First-principles data

DFT-r2SCAN predicts that the (101) surface plane of Nb2YO6 in Pnma has a surface energy of 1.21 J/m2. DFT-HSE06 predicts that V2ZrO5 in P21/c has a computed band gap of 2.28 eV. r2SCAN+rVV10 gives BiCuVO6 in P21/c a volume of 12.8 Å³/atom. DFT-r2SCAN gives KSiB3 in R-3m a shear modulus of 88 GPa and a Young's modulus of 204 GPa. DFT-r2SCAN predicts that the (110) surface of Ti7WCo16Si8 in Fm-3m has a surface energy of 2.42 J/m2. PBEsol+DMFT at 600 K with a fixed double counting predicts that CsCl-type MnV (double counting: fixed, bands: pbesol, kelvin: 600) has a magnetic ions' share of the states at the poorer edge of the gap by DMFT, taken as 0 if there is no gap or a wide band sets it of 0.00 % and a mean lasting moment of the Mn atoms by DMFT of 0.17 μB. DFT-r2SCAN gives MnNdN2 in Pmmn a bulk modulus of 174 GPa. r2SCAN+rVV10 gives BiNi3N in Pm-3m a computed band gap of 0.00 eV. DFT-r2SCAN gives WV6Y in P21/m a computed band gap of 0.00 eV. DFT-r2SCAN gives NbRhO4 in P-421m a computed least direct gap of 1.50 eV. r2SCAN+U predicts that Sc6FeCu5O13 in P-6m2 has a gain of a spin spiral over the lowest collinear order of 16.5 meV per magnetic atom, a twist of the spin spiral of 743 ° per nm, a period of the spin spiral of 5 Å and an angle from collinear of the spiral's nearest spins that turn of 60 °. In the lab, GaCuSe2 (chalcopyrite, I-42d) shows a bulk modulus of 71 GPa. DFT-r2SCAN gives GaCuSe2 in P-4m2 a bulk modulus of 70 GPa. DFT-r2SCAN predicts that MoCu5O4 in P21/c has a density of 6.61 g/cm³, an energy above competing phases of 42 meV/atom, a cohesive energy of 4.59 eV/atom and a states at Fermi level of 0.11 per eV per atom. DFT-r2SCAN predicts that Ti5Si2O in Pbam has a volume of 14.0 Å³/atom. DFT-r2SCAN gives the (110) surface plane of Pt3Ge2 in Cmcm a work function of 4.80 eV. DFT-r2SCAN gives SrTiTeO5 in P-1 a density of 5.09 g/cm³, an energy above competing phases of 50 meV/atom and a cohesive energy of 5.40 eV/atom. DFT-r2SCAN predicts that FeY2Li2S5 in P21/m has a formation energy of -1.79 eV/atom. r2SCAN+rVV10 predicts that FeRuP3 in C2/m has a density of 6.01 g/cm³, an energy above competing phases of 213 meV/atom, a cohesive energy of 4.85 eV/atom and a states at Fermi level of 0.23 per eV per atom. DFT-r2SCAN gives VMg5O6 in P-3m1 a gain of a spin spiral over the lowest collinear order of 3.1 meV per magnetic atom, a twist of the spin spiral of 808 ° per nm, a period of the spin spiral of 4 Å and an angle from collinear of the spiral's nearest spins that turn of 60 °. r2SCAN+rVV10 predicts that Sn2SiO4 in I41/amd has a magnetic moment of 0.00 μB/atom. In the lab, CrB (Cmcm) shows a formation enthalpy of -75.4 kJ/mol (orthorhombic). the RPA on formation and cohesion (on r2SCAN's orbitals) predicts that CrB in Cmcm has a formation energy by the RPA of -0.48 eV per atom and a cohesive energy by the RPA of 5.09 eV per atom. r2SCAN+rVV10 gives YLiTeS in P3m1 a formation energy of -1.80 eV/atom. DFT-r2SCAN predicts that Ag2HfGeO5 in Pnma has a volume of 13.2 Å³/atom. r2SCAN+rVV10 gives Ta2CoS6 in P-1 a largest atomic moment of 1.04 μB, a magnetisation of 0.00 T and a lead of parallel spins over the best other order of -5 meV per magnetic atom. r2SCAN+DMFT at 600 K with a fixed double counting predicts that Ga9Fe3La2 in Cmcm (double counting: fixed, bands: r2scan, kelvin: 600) has a magnetic ions' share of the states at the poorer edge of the gap by DMFT, taken as 0 if there is no gap or a wide band sets it of 0.00 %. DFT-r2SCAN gives Os5ReSc2B2 in P4/mbm a computed band gap of 0.00 eV. r2SCANh predicts that TiCrO4 in Cmmm has a density of 4.57 g/cm³ and an energy above competing phases of 60 meV/atom. DFT-r2SCAN predicts that Co2CaP2 in P4/nmm has a formation energy of -0.76 eV/atom. DFT-r2SCAN predicts that MgCs2Ge4 in Pccn has a magnetic moment of 0.00 μB/atom. DFT-r2SCAN gives Pd3CoFeGe3 in P-31m a bulk modulus of 123 GPa. DFT-r2SCAN gives Cr5Po2Te6 in P-3m1 a largest atomic moment of 3.44 μB, a magnetisation of 0.49 T, a size of the spin polarisation at Fermi level of 49 % and a lead of parallel spins over the best other order of 16 meV per magnetic atom. DFT-r2SCAN gives Hf2ZnCaN4 in P2/m a volume of 12.6 Å³/atom.